Simulation summary

## cubic Mg3CdTe4 (space group P-43m), Mg-site Mn (Mn(Mg)), alloy with ordered site occupancies
DD-RSH-CAM results
r_min(Mn–Te), charge state q = 0: 2.81 angstrom
Mn displacement from the ideal lattice site, charge state 0: 0.00 angstrom

## α-As2Te3 (space group C2/m), interstitial Mn
hybrid DFT (HSE06) results
remark: this charge state isn't settled
r_min(Mn–Te), charge state q = +2: 2.85 angstrom
r_min(Mn–As), charge state q = 0: 2.51 angstrom